Calculated properties

Within rVV10, neutral antisite S on the Mo sublattice (next to 5 S and 1 Se) in ordered MoS1.2Se0.8 [Cm] (30-atom simulation cell, with respect to the elemental phases) is found to have a formation energy of 5.44 eV. Within r2SCAN+SOC, a neutral Sn vacancy defect in Tl2Sn2S3 [C2/c] (28-atom simulation cell, with respect to the elemental phases) (remark: doubtful: it includes the strain energy of another functional's geometry) is found to have a formation energy of 1.39 eV. Neutral antisite Te on the Zn sublattice (next to 3 Se and 1 Te) in ordered ZnSe0.5Te0.5 [P3m1] (36-atom simulation cell, with respect to the elemental phases) was studied in PBEsol, where its formation energy equals 3.09 eV. Within PET-OMat-S (machine-learned potential), a neutral Y vacancy defect in K2YBiS4 [P2/m] (32-atom simulation cell, with respect to the elemental phases) is found to have a formation energy of 9.33 eV. Neutral C at an interstitial site in Co3Ni4Al7 [Pm] (28-atom simulation cell, with respect to the elemental phases) was studied in r2SCAN, where its formation energy equals 2.98 eV. Within PBEsol, a neutral Rh vacancy defect in RuRhAl12 [Amm2] (56-atom simulation cell, with respect to the elemental phases) is found to have a formation energy of 3.55 eV. Within PET-OMat-S (machine-learned potential), neutral antisite Ru on the Co sublattice (next to 9 Co and 3 Ru) in RuCo2Ni [P3m1] (36-atom simulation cell, with respect to the elemental phases) is found to have a formation energy of 0.19 eV. Within optB88-vdW, a neutral Hf vacancy (site 1 of 2) in Hf4InTe8 [R-3m] (26-atom cell, from the pure elements) (remark: doubtful) is found to have a formation energy of 2.13 eV. Within r2SCAN, neutral antisite Cd on the Zn sublattice (site 1 of 2) in ordered Mg0.25Cd0.25Zn0.5Te [R3m] (32-atom simulation cell, with respect to the elemental phases) is found to have a formation energy of -0.04 eV. Within r2SCAN, neutral antisite Zn on the Cu sublattice in Sc4Cu2ZnAl [R-3m] (32-atom simulation cell, with respect to the elemental phases) is found to have a formation energy of -0.36 eV. A neutral V vacancy in V6RhGa [Pm-3] (32-atom cell, from the pure elements) was studied in r2SCAN+SOC, where its formation energy equals 2.63 eV. Neutral Cu at an interstitial site in Na2MnSnSe4 [P-4] (32-atom simulation cell, with respect to the elemental phases) was studied in r2SCAN, where its formation energy equals 1.18 eV. Within vdW-DF-C09, neutral antisite Ga on the Ag sublattice in SrAg2GaSn [I4mm] (25-atom simulation cell, with respect to the elemental phases) (remark: doubtful: it includes the strain energy of another functional's geometry) is found to have a formation energy of -0.41 eV. Within r2SCAN, a neutral Bi-on-Ag antisite in AgCuIn2Bi2 [F222] (36-atom cell, from the pure elements) is found to have a formation energy of 0.93 eV. Within GAM, a neutral Se vacancy defect (site 1 of 6) in ordered Ga0.75Al0.25Te0.25Se0.75 [P3m1] (64-atom simulation cell, with respect to the elemental phases) (remark: doubtful: it includes the strain energy of another functional's geometry) is found to have a formation energy of 2.06 eV. Within OFR2, neutral antisite Zr on the Hf sublattice (site 2 of 2) in ordered Hf0.6Zr0.4S1.6Te0.4 [P-3m1] (45-atom simulation cell, with respect to the elemental phases) (remark: doubtful: it includes the strain energy of another functional's geometry) is found to have a formation energy of 0.02 eV.